DFT results

Compound  Space group  Functional  Result
CsLiTa2O6  P4/mmm  GGA-PBEsol  frequency of the lowest Γ-point optical mode (negative values denote imaginary frequencies) -209.8 cm⁻¹; one-third of the trace of the high-frequency dielectric tensor 5.912
HgZn3S2Se2  P3m1  Stillinger-Weber (force field)  frequency of the lowest Γ-point optical mode (negative values denote imaginary frequencies) 44.10 cm⁻¹